First-principles data

Task: estimate the DD-r2SCAN result for an Os dopant on a Zr site in baddeleyite (O2Zr) (spin-polarized, total moment 1 μB at charge state -3 and 0 μB at charge state -4, not the lowest-energy structure but a metastable one at charge state -4) (remark: one charge is never the lowest (negative U); it has rearranged away from the named sites; the host also self-traps holes; such values missed their lab check).
Answer: vertical emission energy for recombination of a valence band hole with the defect in charge state -4 4.84 eV

Task: estimate the HSE result for Au on Hf's site in monoclinic HfO2 [P21/c] (net spin 1 μB at charge 0 and 0 μB at charge -1) (remark: one charge is never the lowest (negative U); such energies were too low in their lab check).
Answer: vertical emission energy for radiative electron capture at charge state 0 3.12 eV